DFT results

Formula & Case & Method & Remark & ¹H isotropic hyperfine coupling constant [MHz] & Smallest-magnitude principal value of the ¹H hyperfine tensor [MHz] & Intermediate-magnitude principal value of the ¹H hyperfine tensor [MHz] & Strongest principal hyperfine coupling to the hydrogen-1 nucleus [MHz] \\
\hline
amorphous InGaZnO4 of low density (5.24 g/cm³) & H atom (neighbours Ga at 1.65 Å (which has 4 O), Zn at 1.75 Å (3 O); nearest O at 2.80 and 2.82 Å) at an O vacancy holding one H (charge 0; as H on metal; the missing O was bonded to 1 In, 1 Ga and 1 Zn; nearest metals Ga at 1.7 Å, Zn at 1.9 Å, Zn at 2.9 Å, In at 3.1 Å and In at 3.6 Å) & r2SCAN meta-GGA & not checked against measurements; a learned potential made the glass; it may ionize in a larger cell & 9.2 & 8.4 & 8.8 & 10.4 \\